Calculations on the (Mg_Si + C_Si) complex in 4H-SiC (4H polytype, charge 0, spin 1, on the hexagonal site of Si and the quasi-cubic site of Si, about C1 symmetry, nucleus: C with 3 Si at 1.85 to 1.86 Å, with the most spin) with DD-PBE0 on HSE06 geometries (remark: the ground state is unsure) yield a ¹³C isotropic hyperfine parameter a_iso of 42.7 MHz, a dipolar part of the ¹³C hyperfine interaction, (A∥ − A_iso)/2 of 29.3 MHz and a ∫(ρ↑ − ρ↓) dV over the atom's Voronoi cell of 0.709 electrons.
Calculations on the Zr_C defect in cubic diamond (C) (charge +1, spin 1/2, about Cs symmetry, nucleus: C with 4 C at 1.49 to 1.58 Å and 1 Zr at 2.54 Å, 1.49 Å from the atom with the most spin, mean of 2 alike) with PBEsol on HSE06 geometries yield a ¹³C isotropic hyperfine parameter a_iso of -2.38 MHz, a dipolar part of the ¹³C hyperfine interaction, (A∥ − A_iso)/2 of 2.98 MHz and a ∫(ρ↑ − ρ↓) dV over the atom's Voronoi cell of 0.020 electrons.